DFT results

barium scandium hafnium oxide Ba3ScHf2O9 (P-3m1, trigonal), neutral vacancy on the Ba sublattice (V(Ba)) (site 1 of 2), 30-atom cell, μ_i = μ_i(pure element) by MACE-MPA-0 (machine-learned potential) -> formation enthalpy 8.79 eV
barium zirconium tin oxide Ba2ZrSnO6 (P4/mmm, tetragonal), neutral vacancy on the O sublattice (V(O)) (next to 2 Zr), 30-atom cell, μ_i = μ_i(pure element) by r2SCAN+D3(BJ)-ATM (remark: doubtful: it includes the strain energy of another functional's geometry) -> formation enthalpy 7.15 eV
In6P2As3Sb (P2/m, monoclinic), neutral vacancy on the P sublattice (V(P)), 24-atom cell, μ_i = μ_i(pure element) by WC (remark: doubtful: it includes the strain energy of another functional's geometry) -> formation enthalpy 0.14 eV
TaPd6Zn intermetallic (P4/mmm, tetragonal), neutral interstitial C atom (C(i)), 32-atom cell, μ_i = μ_i(pure element) by hybrid DFT (HSE06) (remark: doubtful: it includes the strain energy of another functional's geometry) -> formation enthalpy 1.68 eV
Pd3Bi2S2 (I213), neutral Pd-on-Bi antisite, 28-atom cell, from the pure elements by DFT (PBEsol) -> formation enthalpy 1.40 eV
lanthanum aluminum tantalum oxide LaAlTa2O8 (Cm, monoclinic), neutral Al-on-Ta antisite defect (Al(Ta)) (site 2 of 2), 24-atom cell, μ_i = μ_i(pure element) by SevenNet-l3i5 (machine-learned potential) -> formation enthalpy 4.62 eV
hafnium tantalum carbide Hf4TaC5 (R-3m, rhombohedral), neutral vacancy on the C sublattice (V(C)) (site 1 of 3), 30-atom cell, μ_i = μ_i(pure element) by PET-MAD-S 1.6 (machine-learned potential) -> formation enthalpy 1.52 eV
yttrium cobalt antimonide YCoSb2 (P4/nmm, tetragonal), neutral vacancy on the Co sublattice (V(Co)), 32-atom cell, μ_i = μ_i(pure element) by hybrid DFT (HSE06) (remark: doubtful: it includes the strain energy of another functional's geometry) -> formation enthalpy -0.18 eV
Ca2Pt4ZnSn3 intermetallic (P-4m2, tetragonal), neutral native Pt interstitial (Pt(i)), 30-atom cell, μ_i = μ_i(pure element) by rev-vdW-DF2 (remark: doubtful: it includes the strain energy of another functional's geometry) -> formation enthalpy 0.39 eV
PbGe2Br6 (R-3m, rhombohedral), neutral Pb-on-Ge antisite defect (Pb(Ge)), 36-atom cell, μ_i = μ_i(pure element) by r2SCAN+rVV10 (remark: doubtful: the cells may differ in a second way, such as a distortion that only some of them made, so their differences needn't come from the stated change) -> formation enthalpy -1.39 eV
Fr4AuCl3 (Cmmm), neutral Cl vacancy (site 2 of 2), 32-atom cell, from the pure elements by DFT (r2SCAN) -> formation enthalpy 4.49 eV
La2Pt4ZnGa3 intermetallic (P-4m2, tetragonal), neutral vacancy on the Pt sublattice (V(Pt)) (site 2 of 3), 30-atom cell, μ_i = μ_i(pure element) by hybrid DFT (HSE06) (remark: doubtful: it includes the strain energy of another functional's geometry) -> formation enthalpy 1.66 eV